Q: What does r2SCAN give for a Sc dopant on a Hf site (Sc_Hf) in HfNiCuIn (space group F4̄3m) (1 out of 8)?
A: The substitutional energy is -0.3 eV.

Task: estimate the PBEsol result for a Ga dopant on a Ca site (Ga_Ca) in Ca₂Ru₂O₇ (space group I4₁/amd) (1 out of 8).
Answer: substitutional energy 1.5 eV

Task: estimate the r2SCAN result for Ta substituting for Cu (site 1 of 2) in kesterite Cu2ZnGeS4 (space group I-4) (1 in 10).
Answer: substitutional energy 2.3 eV

Task: estimate the PBEsol result for a Hg dopant on an Ag site (Hg_Ag) (site 2 of 4) in AgVO₃ (space group P1) (1 out of 8) (remark: doubtful: it relaxed to a cell whose proportions differ from the given one's by over 8%).
Answer: substitutional energy 0.5 eV

Task: estimate the AM05 result for a Fe dopant on an Ag site (Fe_Ag) in orthorhombic AgCNS (space group Pnnm) (1 out of 8) (remark: doubtful: it includes the strain energy of another functional's geometry).
Answer: substitutional energy 0.9 eV

Task: estimate the HSE06+D3(BJ) result for a B dopant on a Se site (B_Se) in β-GaSe (1 out of 16) (remark: doubtful: it includes the strain energy of another functional's geometry).
Answer: substitutional energy 4.7 eV

Q: What does LDA give for a Sb dopant on a Se site (Sb_Se) (site 2 of 2) in Pb₂SSe (space group Pmmm) (1 out of 6) (remark: doubtful: it includes the strain energy of another functional's geometry)?
A: The substitutional energy is 1.8 eV.

Task: estimate the PET-OMat-S+D3(BJ) (machine-learned potential) result for P substituting for N (6-fold site) in CaTiN2 (space group Pmmn) (1 in 16).
Answer: substitutional energy 1.5 eV

Q: What does HSE06 give for a Cd dopant on an Au site (Cd_Au) in Cs₅AuAs₂ (space group R3̄m) (1 out of 4) (remark: doubtful: it includes the strain energy of another functional's geometry)?
A: The substitutional energy is 1.2 eV.

Task: estimate the TM result for Sn substituting for Ta in TaNb2MoC2 (space group P3m1) (1 in 4) (remark: doubtful: it includes the strain energy of another functional's geometry).
Answer: substitutional energy 2.7 eV

Q: What does MACE-MPA-0 (machine-learned potential) give for S substituting for Te (next to 1 Hg and 3 Mg) in MgHg3SeTe3 (space group R3m) (1 in 12)?
A: The substitutional energy is -0.6 eV.

Q: What does r2SCAN+D3(BJ) give for a Sn dopant on a Si site (Sn_Si) (site 3 of 3) in Ca₄Au₅Si₃ (space group Cm) (1 out of 9)?
A: The substitutional energy is -0.1 eV.

Task: estimate the r2SCAN result for Br substituting for Te in CuZn2GaTe4 (space group I-42m) (1 in 16).
Answer: substitutional energy 0.7 eV

Task: estimate the r2SCAN+D3(BJ) result for a F dopant on an O site (F_O) in BaP₂O₄H₄ (space group Ccce) (1 out of 16).
Answer: substitutional energy 1.7 eV

Q: What does r2SCAN give for an Ir dopant on a Rh site (Ir_Rh) in EuRhAl₄Si₂ (space group P4/mmm) (1 out of 4)?
A: The substitutional energy is -0.2 eV.

Task: estimate the r2SCAN+D3(BJ) result for an In dopant on a B site (In_B) in NaBTiO₄ (space group I4̄) (1 out of 5) (remark: doubtful: it includes the strain energy of another functional's geometry).
Answer: substitutional energy 3.2 eV

Q: What does MS-B86bl give for Nb substituting for Pt in TiSnPt2Se8 (space group P-1) (1 in 4) (remark: doubtful: it includes the strain energy of another functional's geometry)?
A: The substitutional energy is -0.6 eV.

Task: estimate the PBEsol result for a Be dopant on a Te site (Be_Te) in gamma-TeO₂ (space group P2₁2₁2₁) (1 out of 8).
Answer: substitutional energy -1.5 eV

Q: What does HSE06 give for a Ti dopant on a Zr site (Ti_Zr) (next to 2 Nb and 6 Rh) in Zr₆NbRh₅ (space group C2/m) (1 out of 12) (remark: doubtful: it includes the strain energy of another functional's geometry)?
A: The substitutional energy is 0.1 eV.

Task: estimate the HSE06 result for a Ge dopant on a Sb site (Ge_Sb) (next to 4 Ga) in Ga₃AlPSb₃ (space group Amm2) (1 out of 12) (remark: doubtful: it includes the strain energy of another functional's geometry).
Answer: substitutional energy 0.9 eV

Task: estimate the HSE06 result for a Ca dopant on a Pd site (Ca_Pd) (site 2 of 2) in D022 Pd₃In (1 out of 24).
Answer: substitutional energy -0.1 eV

Q: What does HSE06 give for Ti substituting for Hf in HfCr2Al5 (space group C2/m) (1 in 4) (remark: doubtful: the cells may be in different spin or electronic states, so their differences needn't come from the stated change)?
A: The substitutional energy is -10.8 eV.

Task: estimate the vdW-DF2 result for a Zr dopant on a Sc site (Zr_Sc) (10-fold site) in Sc₂RuZn₄ (space group P4/nmm) (1 out of 8).
Answer: substitutional energy 0.4 eV

Q: What does SevenNet-0+D3(BJ) (machine-learned potential) give for an O dopant on a P site (O_P) in a sheet of GeP (1 out of 18)?
A: The substitutional energy is -1.7 eV.